At the r²SCAN+rVV10 level, rhombohedral lithium indium telluride in R$\bar{3}$m shows a density of 5.82 g/cm³, a formation energy with respect to competing phases of 86 meV atom⁻¹ and a cohesive energy of 2.98 eV atom⁻¹. In experiments on LiInTe2 (tetragonal, I-42d), the density is 4.87 g/cm³.
At the HSE06 level, trigonal Ca$_3$Mg$_2$Cu$_2$Sb$_4$ in P$\bar{3}$m1 shows a computed band-gap energy of 0.6 eV.